[GW (G0W0@HSE06)] Li9Sb2As (Immm): theoretical Eg = 1.43 eV
[PBEsol] triclinic CsHS2O7(001) surface (P-1), 8.6 Å slab: theoretical Eg = 5.41 eV